{"compound": "P42/mnm MgF2(100) on P-6m2 WN(10-10), which rearranged", "method": "r2SCAN+rVV10", "remark": "an idealized interface; this method failed its lab check", "inverse interface capacitance with relaxed ions [m²/F]": -1.1, "added equivalent oxide thickness with relaxed ions [Å]": -0.4}